DFT results

CrMgAgF₆ (space group P-31c) was studied in r2SCAN + spin-orbit coupling, where its magnetic anisotropy constant equals 0.041 MJ/m³, its magnetic anisotropy energy equals 0.031 meV per magnetic atom and its spin magnetisation equals 0.29 T.